Computed values

Within DFT-PBE, L12 AuTi3(111) (11.6 Å thick film) is found to have a WF of 4.23 eV. Within DFT-PBEsol, rhombohedral Al5AsSb4(11-20) (R3m) (6.4 Å thick film) (remark: doubtful) is found to have a WF of 5.00 eV.